Q: What does r²SCAN give for ZrPt2 (I4/mmm)?
A: The formation energy is -1.09 eV per atom.